{"compound": "W(110) (clean surface)", "system": "inhibitor layer of acetic acid (bound by AcOH → C2H3O2* + ½ H2), 1.48 nm² periodic slab model", "method": "rev-vdW-DF2//r2SCAN+rVV10", "remark": "r2SCAN+rVV10 missed its lab check on layers' densities and losses", "areal density at saturation (limit: no sites left, or further molecules bound more than 1.6 eV less strongly than the first) [molecules per nm²]": 6.7}
{"compound": "Cu(111) (clean surface)", "system": "inhibitor layer of p-toluidine (bound by toluidine → C7H8N* + ½ H2), 1.48 nm² periodic slab model", "method": "r2SCAN+rVV10", "remark": "this method missed its lab check on layers' densities and losses", "areal density at saturation (limit: no sites left, or further molecules bound more than 0.5 eV less strongly than the first) [molecules per nm²]": 4.0}
{"compound": "bare TiN(100)", "system": "inhibitor layer of diethyl sulfide (bound by Et2S → C2H5S* + C2H5*), 1.78 nm² cell", "method": "rev-vdW-DF2//r2SCAN+rVV10", "remark": "r2SCAN+rVV10 missed its lab check on layers' densities and losses", "areal density at saturation (limit: no sites left, or further molecules bound more than 0.5 eV less strongly than the first) [molecules per nm²]": 2.2}
{"compound": "amorphous Al2O3 with 7.2 OH per nm²", "system": "inhibitor layer of butanoic acid (bound by nPrCOOH + OH* → C4H7O2* + H2O), 1.11 nm² cell", "method": "rev-vdW-DF2//r2SCAN+rVV10", "remark": "r2SCAN+rVV10 missed its lab check on layers' densities and losses; one patch of a glass that a learned potential made; the slab has a lower form", "areal density at saturation (limit: no sites left, or further molecules bound more than 1.0 eV less strongly than the first) [molecules per nm²]": 4.5}